Calculated properties

monoclinic hafnium oxide in P21/c, monoclinic, titanium–calcium defect pair (Ti(Hf)–Ca(Hf)), in its lowest form at each charge by DFT (r2SCAN) (remark: the pair may not be bound; the supercell may bias an open shell's anisotropy; not checked against measurements) -> sensitivity of the defect formation energy to biaxial tensile strain in the (001) plane, charge state -3, electron chemical potential at the VBM -209 meV/%, dE^f/dε under [100] uniaxial tension, charge state -3, EF = EV -166 meV/%